DFT results

Q: What does DFT (r2SCAN) give for Ni₈BAs₂ in C2/m?
A: The volume is 11 A^3/atom.

Task: estimate the DFT (r2SCAN) result for Sr₅Ca₄Mg₂ in Pbam.
Answer: volume 45 A^3/atom

Task: estimate the r2SCAN+rVV10 result for C₁₄H₁₃BN₆ORuS in P-1.
Answer: volume 11 A^3/atom

Task: estimate the DFT (r2SCAN) result for Ti₃PtO in I4/mcm.
Answer: volume 14 A^3/atom

Q: What does DFT (r2SCAN) give for Ir₃Zn₂₂ in C2/m?
A: The volume is 14 A^3/atom.

Task: estimate the DFT (r2SCAN) result for Hf₄Ir₂In₅ in P2/m.
Answer: volume 21 A^3/atom

Q: What does r2SCAN+rVV10 give for Cs2In3Cl5 in C2/m?
A: The volume is 33 A^3/atom.

Task: estimate the DFT (r2SCAN) result for Ag9Au4Zn11 in Cmmm.
Answer: volume 16 A^3/atom

Task: estimate the DFT (r2SCAN) result for Y₃Pd₇Ge₄ in C2/m.
Answer: volume 18 A^3/atom

Task: estimate the r2SCAN+rVV10 result for AgBi₂InSe₅ in Cmc2₁.
Answer: volume 27 A^3/atom

Task: estimate the DFT (r2SCAN) result for Ni₂AuIn in Fm-3m.
Answer: volume 14 A^3/atom

Task: estimate the r2SCAN+U result for TlCoSbF₆ in P3.
Answer: volume 17 A^3/atom

Q: What does r2SCAN+rVV10 give for Tl₂Np₂HfS₆ in C2/m?
A: The volume is 27 A^3/atom.

Task: estimate the r2SCAN+rVV10 result for Ag2HgSiTe4 in I-42m.
Answer: volume 31 A^3/atom

Q: What does DFT (r2SCAN) give for YRuAl in Pnma?
A: The volume is 19 A^3/atom.

Task: estimate the r2SCAN+rVV10 result for CsRb₂HTe in P4/mmm.
Answer: volume 36 A^3/atom

Task: estimate the DFT (r2SCAN) result for MgSb2O2(PO4)2 in P1.
Answer: volume 14 A^3/atom

Task: estimate the DFT (r2SCAN) result for YSc₄Hf in Amm2.
Answer: volume 26 A^3/atom

Task: estimate the r2SCAN+U result for K₂Ce₂CoO₆ in C2/m.
Answer: volume 17 A^3/atom

Task: estimate the DFT (r2SCAN) result for Y₂PtGa₃ in Fmmm.
Answer: volume 20 A^3/atom

Task: estimate the DFT (r2SCAN) result for Fe₃RhIr₃ in P6₃/m.
Answer: volume 13 A^3/atom

Task: estimate the DFT (r2SCAN) result for CrMnCo2 in P4/mmm.
Answer: volume 12 A^3/atom

Task: estimate the DFT (r2SCAN) result for Hf₈Rh₂O in C2/m.
Answer: volume 19 A^3/atom

Q: What does r2SCAN+rVV10 give for Tl₂LaAcS₄ in P2/m?
A: The volume is 30 A^3/atom.